r2SCAN meta-GGA gives a Rh_Ga center in wurtzite gallium(III) nitride (P6₃mc) (on 1 of 18 sublattice sites) a net spin magnetic moment per cell of 2 μ_B and a largest atomic spin magnetic moment of 1.121 μ_B.
v2-sregTM gives a Cl_S center (site 2 of 3) in hexagonal La₃AgSnS₇ (P6₃) (on 1 of 14 sublattice sites) a net spin magnetic moment per cell of 1.002 μ_B and a largest atomic spin magnetic moment of 0.269 μ_B.
vdW-DF-cx gives a V_La⁰ center in monoclinic LaZnF₅ (C2/c) (28-site supercell) a net spin magnetic moment per cell of 3 μ_B and a largest atomic spin magnetic moment of 0.367 μ_B.
r2SCAN meta-GGA gives Ta substituting for Mo (site 1 of 2) in LiAlMo2O8 (P-1) (1 in 8) a net spin magnetic moment per cell of 1 μ_B and a largest atomic spin magnetic moment of 0.722 μ_B.
optPBE-vdW predicts that Br substituting for S in Ni5GeS2 (I4/mmm) (1 in 8) (remark: doubtful) has a net spin magnetic moment per cell of 0.002 μ_B.
DFT (PBEsol) gives a V_Zn⁰ center (next to 3 S and 1 Se) in monoclinic ordered Mg₀.₄Zn₀.₆S₀.₈Se₀.₂ (Cm) (30-site supercell) (remark: doubtful: the moment doesn't fit the electron count, so bands are partly filled on this k-mesh) a net spin magnetic moment per cell of 1.332 μ_B and a largest atomic spin magnetic moment of 0.276 μ_B.
r²SCAN+D3(BJ) predicts that a C_Se center in cubic zinc(II) selenide (on 1 of 16 sublattice sites) (remark: doubtful: the moment doesn't fit the electron count, so bands are partly filled on this k-mesh) has a net spin magnetic moment per cell of 0.889 μ_B and a largest atomic spin magnetic moment of 0.283 μ_B.
DFT (PBEsol) predicts that a V_Se⁰ center in tetragonal yttrium selenide fluoride (YSeF) (P4/nmm) (24-site supercell) (remark: doubtful) has a net spin magnetic moment per cell of 0.222 μ_B and a largest atomic spin magnetic moment of 0.011 μ_B.
LAK predicts that an Au_Zr center in reidite (zirconium orthosilicate) (I4₁/a) (with 25% gold) has a net spin magnetic moment per cell of 1 μ_B and a largest atomic spin magnetic moment of 0.436 μ_B.
DFT-LDA gives a V_N⁰ center (site 1 of 6) in monoclinic InAl₂B₃N₆ (Cm) (36-site supercell) (remark: doubtful: the moment doesn't fit the electron count, so bands are partly filled on this k-mesh) a net spin magnetic moment per cell of 0.630 μ_B and a largest atomic spin magnetic moment of 0.187 μ_B.
r²SCAN+rVV10 predicts that Sn substituting for Sc in ScF3 (Pm-3m) (1 in 8) has a net spin magnetic moment per cell of 1 μ_B and a largest atomic spin magnetic moment of 0.281 μ_B.
r²SCAN+rVV10 predicts that a Mn_Si center in hexagonal diamond elemental silicon (on 1 of 72 sublattice sites) has a net spin magnetic moment per cell of 3.067 μ_B and a largest atomic spin magnetic moment of 3.493 μ_B.
HLE17 gives a Se_Cl center (site 2 of 3) in monoclinic YBiCl₆ (C2) (on 1 of 24 sublattice sites) a net spin magnetic moment per cell of 1.007 μ_B and a largest atomic spin magnetic moment of 0.608 μ_B.
TASK gives a V_Ga⁰ center (site 3 of 3) in rhombohedral ordered Ga₀.₇₅Al₀.₂₅N (R3m) (32-site supercell) a net spin magnetic moment per cell of 3.002 μ_B and a largest atomic spin magnetic moment of 0.620 μ_B.
DFT (PBEsol) gives a V_Mg⁰ center (site 3 of 3) in orthorhombic Mg₂ZnO₃ (Cmmm) (48-site supercell) (remark: doubtful) a net spin magnetic moment per cell of 0.107 μ_B and a largest atomic spin magnetic moment of 0.010 μ_B.
r2SCAN meta-GGA predicts that P substituting for S (3-fold site) in NaH2S2O4 (C2) (1 in 8) has a net spin magnetic moment per cell of 1 μ_B and a largest atomic spin magnetic moment of 0.263 μ_B.
r2SCAN meta-GGA gives an Au_Ru center (site 2 of 3) in trigonal Ru₃Co₆Cu₅ (P3m1) (with 16.7% gold) (remark: doubtful: the result may have an error that comes from the set-up or the analysis) a net spin magnetic moment per cell of 22.42 μ_B.
HSE06 hybrid DFT predicts that an Ir_Ge center (site 2 of 2) in 4H-germanium (P6₃/mmc) (on 1 of 32 sublattice sites) (remark: doubtful) has a net spin magnetic moment per cell of 0.500 μ_B and a largest atomic spin magnetic moment of 0.020 μ_B.
AM05+U predicts that an As_P center in olivine-type cobalt(III) phosphate (with 12.5% arsenic) (remark: not the ground state) has a net spin magnetic moment per cell of 32.01 μ_B and a largest atomic spin magnetic moment of 3.221 μ_B.
r²SCAN+D3(BJ) predicts that a V_Ca⁰ center in monoclinic Ca₂HgBr₆ (C2/m) (27-site supercell) has a net spin magnetic moment per cell of 2 μ_B and a largest atomic spin magnetic moment of 0.404 μ_B.
r²SCAN+rVV10 predicts that a neutral O interstitial in KH4MnO2Cl3 (P-1) (44-atom cell) has a net spin magnetic moment per cell of 20 μ_B and a largest atomic spin magnetic moment of 4.410 μ_B.
r2SCAN meta-GGA gives Pd substituting for Al in beta-Al2TiO5 (Cmcm) (12.5% Pd) a net spin magnetic moment per cell of 1 μ_B and a largest atomic spin magnetic moment of 0.593 μ_B.
DFT-LDA predicts that a V_Ga⁰ center (site 4 of 6) in rhombohedral InGa₆As₇ (R3m) (42-site supercell) (remark: doubtful: the moment doesn't fit the electron count, so bands are partly filled on this k-mesh) has a net spin magnetic moment per cell of 0.839 μ_B and a largest atomic spin magnetic moment of 0.100 μ_B.
HSE12s gives a V_Zr⁰ center in rhombohedral PbRu₂ZrO₆ (R3) (40-site supercell) a net spin magnetic moment per cell of 12 μ_B and a largest atomic spin magnetic moment of 1.425 μ_B.